Computed values

We ran DFT (PBEsol) on a (100) slab of Ni6Pt (#12) (15.0-Å-thick slab) and found that its density of states within about 0.2 eV of the Fermi level is 1.672 states/eV per atom, its spin polarisation near the Fermi level is -74.35 % and its largest spin moment on one atom is 0.739 μB.
When the In_Mg defect (site 2 of 3) in SnMgO2 (#6) (site fraction 1/6) is calculated with r²SCAN+D3(BJ), the net spin moment of the cell is 1 μB and the largest spin moment on one atom is 0.079 μB.
When TaNbP2 (Imm2) is calculated with DFT (PBEsol), the density of states within about 0.4 eV of the Fermi level is 0.247 states/eV per atom.
When a (001) slab of AlScO3 (#12) (12.8-Å-thick slab) is calculated with DFT (PBE), the mean distance to the nearest neighbour is 1.929 Å, the distance between the film's outermost nuclei is 10.60 Å and the shortest distance between two atoms is 1.813 Å.
We ran PET-OMAD-S (machine-learned potential) on MgCaTe2 (#156) and found that its shear modulus (Hill average) is 4.81 GPa, its Young's modulus (Hill average) is 13.60 GPa, its elastic constant C11 is 32.40 GPa, its elastic constant C12 is 21.62 GPa, its elastic constant C13 is 23.05 GPa and its elastic constant C33 is 42.57 GPa.
When a (11-20) slab of Si2CGe (#156) (7.1-Å-thick slab) is calculated with DFT (PBE), the electron affinity is 4.37 eV.
When a sheet of W2MoS4Se2 (Cm) (2 layers) is calculated with r²SCAN+D3(BJ), the mean distance to the nearest neighbour is 2.427 Å, the height between the outermost atoms is 9.708 Å and the mean spacing of the layers is 6.339 Å.
When the (100) surface of Li7Sn2 (Cmmm) (9.7 Å film) is calculated with DFT (r2SCAN), the calculated band gap is 0.00 eV.
We ran HSE06+D3(BJ)-ATM on a (11-20) slab of ZnGaInO4 (#160) (6.7-Å-thick slab) and found that its ionization energy is 7.32 eV.
We ran revPBE+D3(BJ) on In2SbP (P-4m2) and found that its energy of mixing from InSb and InP in the F-43m structure is 46.85 meV/atom.
When the Ge_P defect in In3PAs2 (#25) (site fraction 1/4) is calculated with DFT (r2SCAN), the substitution energy is 1.46 eV.
When the Te_As defect (site 3 of 3) in Al5P2As3 (#8) (site fraction 1/9) is calculated with PET-MAD-S 1.6+D3(BJ) (machine-learned potential), the substitution energy is 0.47 eV.
We ran DFT (PBEsol) on TiSiO4 (#31) and found that its lattice constant a is 2.805 Å, its lattice constant b is 8.892 Å, its lattice constant c is 4.375 Å, its density is 4.259 g/cm³, its mean distance to the nearest neighbour is 1.823 Å and its shortest distance between two atoms is 1.784 Å.
When a (001) slab of Zr2HfN3 (#139) (6.9-Å-thick slab) is calculated with DFT (PBE), the density of states within about 0.2 eV of the Fermi level is 0.346 states/eV per atom.
We ran DFT (PBE) on a neutral Ru-on-W antisite in WMoRu6 (Amm2) (under -4.5% of biaxial strain in the (11-20) plane, 32-atom cell, from the pure elements) and found that its formation energy is -0.08 eV.
When the neutral Cu_i defect in SnGeO2 (#129) (32-atom cell, chemical potentials of the pure elements) is calculated with PET-MAD-S 1.6 (machine-learned potential) (remark: doubtful: it includes the strain energy of another functional's geometry), the formation energy is 1.87 eV.